When F-43m AlP(100) on P42/nmc ZrO2(001) is calculated with r2SCAN+rVV10, the ideal work of separation (W_sep) is 1.45 J/m2, the minimum atom–atom distance between film and substrate is 1.69 Å and the interface dipole potential step ΔV is 1.59 eV. We ran r2SCAN+rVV10 on the Ag(100) [Fm3̄m]/Cs₂HgO₂(001) [I4/mmm] interface (remark: this method failed a lab check: work of separation) and found that its ideal work of separation (W_sep) is 0.295 J/m2.